Calculated properties

compound  symmetry  method  result
Li3Hg2Tl  P4/mmm  r²SCAN  electrons per atom (filled shells, Hg 5d) 10; band centre from the Fermi level (filled shells, Hg 5d) -7.60 eV; electrons per atom (filled shells, Tl 6s) 1.6; band centre from the Fermi level (filled shells, Tl 6s) -6.52 eV; electrons per atom (filled shells, Tl 6p) 2.5; band centre from the Fermi level (filled shells, Tl 6p) -2.28 eV
TlCa2ScBr8  P2/m  r²SCAN+rVV10  electrons per atom (filled shells, Tl 6s) 2.0; band centre from the valence band top (filled shells, Tl 6s) -3.43 eV; electrons per atom (filled shells, Tl 6p) 0.9; electrons per atom (filled shells, Sc 3d) 1.5; electrons per atom (filled shells, Br 4p) 5.6; band centre from the valence band top (filled shells, Br 4p) -2.44 eV